Crystal, Symmetry, experimental value, Functional, Remark, Result
As2S3, P-1, "As2S3 (monoclinic, P21/c): band gap = 2.5 eV", sX-LDA, -, calculated band-gap energy 2.36 eV
AuIn3P2Te2, #115, -, DFT-r2SCAN, without LO-TO splitting, highest Γ-point phonon frequency 302 cm-1